Calculated properties

zinc-blende InAs (F-43m), interstitial Co | r2SCAN+rVV10 | Co–As nearest-neighbour bond length for charge +2 2.54 Å | Co–As nearest-neighbour bond length for charge +1 2.43 Å